Calculated properties

At the HSEsol level, the (100) surface of ZnTeO4 [Pnma] (14.6 Å film) shows a work function φ of 6.79 eV.
At the PBE level, PtPdSi [F-43m] shows a density of states within about 0.4 eV of the Fermi energy of 0.418 states/eV per atom.
According to PBEsol, a V_W⁰ center in WTiSi2 [Pmm2] (cell size N_atoms = 32) has a density of states within about 0.4 eV of the Fermi energy of 0.516 states/eV per atom.
At the r2SCAN level, Fe3Co2 [R-3m] shows a net magnetic moment μ of 2.40 μB/atom.
At the PBEsol level, Na3AsSe4 [P-42_1c] shows a cell parameter a of 7.283 Å, a cell parameter along the c axis of 7.305 Å, a density ρ of 3.941 g/cc, a mean NN distance of 2.583 Å and a mean bond length at the As site for 4-fold coordination of 2.347 Å.
At the optB86b-vdW level, a (001)-oriented surface of TaW2 [Fmmm] (13.6 Å thick film) shows a work function φ of 5.01 eV.
At the HSE06@PBE level, a (010)-oriented surface of MgZn2S3 [Cm] (11.5 Å thick film) shows a CBM depth below vacuum of 2.87 eV.
At the revTPSS level, a Si_N⁰ center (next to 2 Ge and 1 Si) in Ge3Si3N8 [P-6] (cell size N_atoms = 28) (remark: doubtful) shows a total spin moment per cell of 0.334 μB and a largest on-site spin moment of 0.041 μB.
At the HSE06@PBE level, a freestanding sheet of ZrSn2S6 [C2/m] (1-layer) shows a VBM depth below vacuum of 7.23 eV.
According to PET-OMAD-S+D3(BJ) (machine-learned potential), a freestanding sheet of HfS2 (hafnium disulfide) [P6_3mc] (1-layer) has a cleavage energy E_cl of 0.61 J/m².
At the PBEsol level, the (11-20) surface of CoCu [R-3m] (7.4 Å film) shows a density of states within about 0.2 eV of the Fermi energy of 1.065 states/eV per atom, an electron spin polarization in an energy window around E_F of -65.84 % and a largest on-site spin moment of 1.792 μB.
According to TPSS, a Bi_Hf center (next to 6 Se) in HfSeS [P-3m1] (site fraction 1/12) has a calculated largest gap near E_F of 0.254 eV and a calculated energy of the lowest unoccupied state relative to the highest occupied state of 0.000 eV.
According to LDA, an As_In⁰ center in cubic indium arsenide [F-43m] (cell size N_atoms = 32) has a calculated largest gap near E_F of 0.283 eV and a calculated energy of the lowest unoccupied state relative to the highest occupied state of 0.283 eV. Experimentally, undoped InAs (zinc blende, F-43m) has a band gap of 0.36 eV.
According to PBEsol, the (110) surface of TaMn2Al [Fm-3m] (4.2 Å film) has a mean NN distance of 2.434 Å, a film thickness measured between the outermost atomic centers of 2.471 Å and a smallest interatomic separation of 2.401 Å.
According to PBE, a V_Cr⁰ center in glaserite-type K3NaCr2O8 (28-atom supercell, elemental reference states) has a ΔE_f of 14.56 eV.
At the PBE level, PtCoNi2Al4 [P4mm] shows a density ρ of 7.863 g/cc, a mean NN distance of 2.518 Å, a cell parameter a of 2.914 Å, a cell parameter along the c axis of 11.92 Å, a mean bond length at the Ni site for 8-fold coordination of 2.511 Å and a mean bond length at the Co site for 8-fold coordination of 2.485 Å.
According to PBEsol, GeSi7 [R3] has a cell parameter a of 9.410 Å and a cell parameter along the c axis of 5.749 Å.
According to LDA, a (010)-oriented surface of Ga2AsP [Cm] (17.6 Å thick film) has a VBM depth below vacuum of 5.23 eV.
According to HSE06@PBE, a (010)-oriented surface of In2Ga2AlP5 [Cm] (7.9 Å thick film) has a calculated minimum direct band gap of 2.297 eV.
According to r2SCAN, Tl3AsSe2S [Cm] has a density ρ of 7.089 g/cc, a mean NN distance of 2.647 Å, a cell parameter a of 7.540 Å, a cell parameter along the b axis of 9.904 Å, a cell parameter along the c axis of 6.245 Å and a β (conventional cell) of 118.1 degrees.
According to r2SCAN, BaTaO3 [Pm-3m] has a volume of 13.8 Å^3/atom.
At the LDA level, a Bi_Te center in PtTe [R-3m] (site fraction 1/14) shows a density of states within about 0.4 eV of the Fermi energy of 0.454 states/eV per atom.
At the r2SCAN level, hydrophilite (calcium chloride) shows a cell parameter a of 6.237 Å, a cell parameter along the b axis of 6.494 Å, a cell parameter along the c axis of 4.158 Å, a density ρ of 2.189 g/cc, a mean NN distance of 2.745 Å and a smallest interatomic separation of 2.745 Å. When it is measured, a = 6.24, c = 4.2 Å (on the paper's own axes) and the density is 2.2 g/cm³ (hydrophilite, X-ray).
According to HSE06, YInAl4N6 [Cm] has a calculated band gap E_g of 3.59 eV.
At the HSE03 level, a Kr_i⁰ center in α-iron(III) fluoride (cell size N_atoms = 32) (remark: not the ground state; doubtful: the run may have ended in a false, metastable or unconverged electronic or spin state) shows a calculated largest gap near E_F of 1.770 eV, a calculated energy of the lowest unoccupied state relative to the highest occupied state of 1.770 eV, a total spin moment per cell of 38 μB and a largest on-site spin moment of 4.395 μB.
According to PBEsol, a Nb_Mo center in spinel sodium molybdate (site fraction 1/8) has a substitution energy of 1.06 eV.
At the PBEsol level, ZnSnSb2 [I-42d] shows a cell parameter a of 6.277 Å and a cell parameter along the c axis of 12.62 Å. When ZnSnSb2 (I-42d) is measured, a = 6.273, c = 12.546 Å (chalcopyrite, 298 K).
At the PBE level, a (10-10)-oriented surface of wurtzite indium phosphide [P6_3mc] (3.6 Å thick film) shows a VBM depth below vacuum of 5.32 eV. Measurements on InP (F-43m) find an ionisation energy of 5.7 eV (photoemission threshold).
At the r2SCAN level, a (001)-oriented surface of W2Ag [Fmmm] (6.9 Å thick film) shows a mean NN distance of 2.714 Å, a film thickness measured between the outermost atomic centers of 4.763 Å and a smallest interatomic separation of 2.714 Å.
At the PBE level, a (111)-oriented surface of L12 Fe3Ni (6.2 Å thick film) shows a net magnetic moment μ of 2.18 μB/atom.
According to PBEsol, a (010)-oriented surface of Nb2WVO8 [Cmm2] (6.8 Å thick film) (remark: not the ground state) has a mean NN distance of 1.920 Å, a film thickness measured between the outermost atomic centers of 6.810 Å and a smallest interatomic separation of 1.842 Å.
According to PBE, a (100)-oriented surface of RuNiGe2 [P2_1] (9.5 Å thick film) has a work function φ of 4.38 eV.